{"formula": "Te", "sg": "Pm-3m", "case": "Se substituting for Te, 1 in 64", "xc": "rMS-RPBEl", "density of states within about 0.4 eV of the Fermi level [states/eV per atom]": 0.588}
{"formula": "GaCoRhNb", "sg": "I-4m2", "xc": "PBEsol", "density of states within about 0.4 eV of the Fermi level [states/eV per atom]": 0.591, "shear modulus (Hill average) [GPa]": 69.84, "Young's modulus (Hill average) [GPa]": 190.1, "elastic constant C11 [GPa]": 267.8, "elastic constant C12 [GPa]": 219.8, "elastic constant C13 [GPa]": 185.4}
{"formula": "V4NiGaC2", "sg": "P-6m2", "xc": "TM", "density of states within about 0.4 eV of the Fermi level [states/eV per atom]": 0.610}
{"formula": "CuSr2Ba2", "sg": "P4/mmm", "case": "Au substitutional on Cu (Au(Cu)), 25% Au substitution", "xc": "HSEsol", "density of states within about 0.4 eV of the Fermi level [states/eV per atom]": 0.879}
{"formula": "Ti3SiGe2", "sg": "P6_3/mmc", "case": "Nb substitutional on Ti (Nb(Ti)) (next to 6 Ge), substitution level 1/18", "xc": "PBEsol", "density of states within about 0.4 eV of the Fermi level [states/eV per atom]": 0.429}
{"formula": "IrLaCa2", "sg": "Pnma", "xc": "vdW-DF-cx", "density of states within about 0.4 eV of the Fermi level [states/eV per atom]": 0.795}
{"formula": "Al5Ni", "sg": "I4/mcm", "case": "neutral Ni vacancy defect (Vac(Ni)), 48 atoms per supercell", "xc": "LDA", "density of states within about 0.4 eV of the Fermi level [states/eV per atom]": 0.309}
{"formula": "VNbB2", "sg": "Pm", "xc": "r2SCAN", "density of states within about 0.4 eV of the Fermi level [states/eV per atom]": 0.285, "energy of mixing from NbB and VB in the Cmcm structure [meV/atom]": 49.57}
{"formula": "VIr2Co", "sg": "P4/mmm", "case": "neutral Ir vacancy, 32-atom cell", "xc": "PBEsol", "density of states within about 0.4 eV of the Fermi level [states/eV per atom]": 0.816}
{"formula": "AuNb3", "sg": "Pm-3n", "case": "Sb substitutional on Nb (Sb(Nb)), 4.17% Sb substitution", "xc": "HSE06", "density of states within about 0.4 eV of the Fermi level [states/eV per atom]": 0.831}
{"formula": "Zr2Ni12Si7", "sg": "P-3", "xc": "r2SCAN", "density of states within about 0.4 eV of the Fermi level [states/eV per atom]": 0.502}
{"formula": "La2AuIn8", "sg": "P4/mmm", "case": "Pd substituting for Au, 1 in 4", "xc": "HSE06", "density of states within about 0.4 eV of the Fermi level [states/eV per atom]": 0.361}
{"formula": "AuCu3", "sg": "P63/mmc", "case": "Ni substituting for Cu, 1 in 18", "xc": "r2SCAN", "density of states within about 0.4 eV of the Fermi level [states/eV per atom]": 0.335}
{"formula": "GaRh2Hf", "sg": "P4/mmm", "case": "Pd substitutional on Rh (Pd(Rh)), substitution level 1/16", "xc": "PBEsol", "density of states within about 0.4 eV of the Fermi level [states/eV per atom]": 0.529}
{"formula": "Ir6CrV", "sg": "P-6m2", "xc": "SCAN", "density of states within about 0.4 eV of the Fermi level [states/eV per atom]": 0.593}
{"formula": "Pt6YMg", "sg": "P4/mmm", "xc": "PBEsol", "density of states within about 0.4 eV of the Fermi level [states/eV per atom]": 0.717}
{"formula": "RhZrAs", "sg": "Pnma", "xc": "HSE06", "remark": "doubtful: the average over energy may be far from the value at the Fermi level itself, and can even change the other way", "density of states within about 0.4 eV of the Fermi level [states/eV per atom]": 0.154}
{"formula": "AlIn3Y12", "sg": "P4/mmm", "case": "Tl substitutional on In (Tl(In)) (site 2 of 2), substitution level 1/6", "xc": "r2SCAN+rVV10", "density of states within about 0.4 eV of the Fermi level [states/eV per atom]": 1.163}
{"formula": "Y6CSe3S2", "sg": "C2/m", "xc": "OFR2", "density of states within about 0.4 eV of the Fermi level [states/eV per atom]": 0.359}
{"formula": "CuO (cupric oxide)", "sg": "P4_2/mmc", "case": "P substitutional on O (P(O)), 5% P substitution", "xc": "MS-B86bl", "density of states within about 0.4 eV of the Fermi level [states/eV per atom]": 0.504}
{"formula": "AlMo4S8", "sg": "I-4m2", "xc": "LDA", "density of states within about 0.4 eV of the Fermi level [states/eV per atom]": 0.522, "largest spin moment on one atom [μB]": 0.000}
{"formula": "AlNb3C2N2", "sg": "P3m1", "case": "neutral N vacancy defect (Vac(N)) (next to 3 Al and 1 Nb), 32 atoms per supercell", "xc": "PBEsol", "density of states within about 0.4 eV of the Fermi level [states/eV per atom]": 0.519}
{"formula": "A15 Mo3Al", "sg": "Pm-3n", "case": "Co substituting for Mo, 4.17% Co", "xc": "BLYP", "density of states within about 0.4 eV of the Fermi level [states/eV per atom]": 0.556}
{"formula": "LaMg2", "sg": "P6_3/mmc", "case": "neutral La antisite on the Mg site (La(Mg)) (site 2 of 2), 36 atoms per supercell", "xc": "N12-SX", "density of states within about 0.4 eV of the Fermi level [states/eV per atom]": 0.830}